DFT results

Si8C7Ge (Pm, #6), nitrogen-for-carbon substitution (N_C) (site 1 of 7), 7.14% N substitution
functional: DFT-PBEsol
remark: doubtful: the cells may differ in a second way, such as a distortion that only some of them made, so their differences needn't come from the stated change
unit-cell edge length a: 5.538 Å
b lattice parameter: 3.103 Å
unit-cell parameter c: 10.46 Å
volume change per atom: -1.047 %

MgZnAl4O8 (F-43m, #216), neutral hydrogen interstitial (H_i), 28-atom host supercell
functional: DFT-PBE
total spin moment per cell: 1 μB
maximum local spin moment: 0.506 μB